First-principles data

Calculations on ordered Zr0.5Ti0.5NbMn4 [P3m1] with AM05 yield an electronic density of states near the Fermi level (within about 0.4 eV) of 1.453 states/eV per atom.
Calculations on ordered Hf2.5Zr0.5CN2 [P-3m1] with rev-vdW-DF2 yield an electronic density of states near the Fermi level (within about 0.4 eV) of 0.257 states/eV per atom.
With r2SCAN+SOC, we obtain for the (110) AuMg2Rh surface [Fm-3m] (4.5 Å film) a surface energy σ of 1.20 J m-2.
With HSE06, we obtain for Ta substituting for Al in CuAlTe2 [I-42d] (1 in 8) (remark: doubtful: it includes the strain energy of another functional's geometry) a substitution energy E_sub of 2.52 eV.
With r²SCAN, we obtain for Rb2NaLiTe2 [P-4m2] a unit cell dimension a of 5.095 Å and a cell length c of 8.144 Å.
Calculations on the (100) CrN5Nb4 surface [I4/m] (6.9 Å film) with PBEsol yield an electronic density of states near the Fermi level (within about 0.2 eV) of 0.490 states/eV per atom and an electron spin polarization in an energy window around EF of 9.69 %.
Calculations on the (001) Cs2H2Pd surface [Pnnm] (10.8 Å film) with PBEsol yield a conduction band minimum below the vacuum level of 1.17 eV.
With r²SCAN, we obtain for the neutral Va_{In} defect (site 2 of 4) in As5In7Sb2 [Immm] (28-atom cell) a mean radial displacement of the defect's first coordination shell (positive outward) of 0.144 Å and a displacement d_max of the most displaced host atom of 0.257 Å.
Calculations on AlC2V4Zn [P-6m2] with BEEF-vdW (remark: doubtful: it includes the strain energy of another functional's geometry) yield an E_form of -0.45 eV atom⁻¹.
Calculations on the neutral Hf_{Al} defect (12-fold site) in Al5CoHf [P4/mmm] (28-atom cell, from the pure elements) with PBEsol yield a formation energy E_f of 0.80 eV.
With r²SCAN, we obtain for SrPtZn [P63/mmc] a theoretical band gap Eg of 0.00 eV.
Calculations on the Pb_{Sn} defect in ordered BeSnP0.5As1.5 [C2] (6.25% Pb) with PBEsol yield a theoretical widest band gap in the vicinity of the Fermi level of 0.494 eV and a theoretical occupied-unoccupied gap of 0.494 eV.
Calculations on the (100) CoMnZn2 surface [I4/mmm] (7.3 Å film) with LDA yield an electronic density of states near the Fermi level (within about 0.2 eV) of 0.530 states/eV per atom, an electron spin polarization in an energy window around EF of -31.15 % and a max. atomic spin moment ms of 3.746 μ_B.
With r²SCAN, we obtain for the (010) C5OZr6 surface [C2/m] (9.9 Å film) a surface energy σ of 3.94 J m-2.
Calculations on the (100) Al2B2Ru3 surface [Cmmm] (6.0 Å film) with HSE06 yield a theoretical band gap Eg of 0.00 eV.
Calculations on a sheet of BiSeBr [P63mc] (4 layers) with PET-MAD-S 1.6+D3(BJ) (machine-learned potential) yield a cleavage energy of 0.29 J m-2.
Calculations on the Mn_{Cr} defect (site 1 of 2) in CaCrF5 [C2/m] (1 in 4) with PBEsol (remark: doubtful: two programs disagree under PBEsol) yield a substitution energy E_sub of 1.11 eV.
With vdW-DF-cx, we obtain for the (11-20) surface of Cd3S2Te [P3m1] (8.5 Å film) an IP of 5.60 eV.
Calculations on the (100) FeScSi surface [P4/nmm] (7.8 Å film) with PET-OMat-S (machine-learned potential) yield a surface energy σ of 1.94 J m-2.
With PBEsol, we obtain for a slab cut parallel to the (110) plane of Ag5Zr3 (about 7 Å thick, with Au for the outermost Ag) a work function Φ of 4.32 eV.
With HSE06, we obtain for the (100) tetragonal Heusler FeRh2Sn surface (8.2 Å film) an electronic density of states near the Fermi level (within about 0.2 eV) of 0.382 states/eV per atom and a max. atomic spin moment ms of 3.675 μ_B.
With HSEsol, we obtain for the (010) AuBaScTe3 surface [P2_1/m] (13.0 Å film) a conduction band minimum below the vacuum level of 3.43 eV.
Calculations on HfN2OZr [I4mm] with r²SCAN yield a unit cell dimension a of 4.001 Å and a cell length c of 10.96 Å.
With HSE06, we obtain for the (010) ordered Si0.5Ge0.5 surface [Pnnm] (11.8 Å film, hydrogen-capped) a theoretical band gap Eg of 1.70 eV. In experiments on Si0.5Ge0.5 (alloy, amorphous), the optical gap is 1.43 eV (film, hydrogenated a-Si,Ge:H, about 50 at.% Ge, magnetron sputtered, Tauc plot).